formula  case  theory  transition-state interatomic distance of the Si–C bond made in the reaction [Å]  transition-state interatomic distance of the Cl–Si bond made in the reaction [Å]  transition-state interatomic distance of the Si–Cl bond broken in the reaction [Å]  minimum possible magnitude of the imaginary frequency at the saddle point [cm-1]
H-covered 4H-SiC(0001) with bilayer steps, apart from the reacting sites  reaction SiCl3CH3(g) → SiCl2CH3* + Cl* (dissociative adsorption; SiCl2CH3 goes to the C atom and Cl to the Si atom) at an atom of a step's edge and the lower terrace's nearest (bare C and bare Si), 2.62 nm² cell  r²SCAN+rVV10  3.23  2.29  2.24  78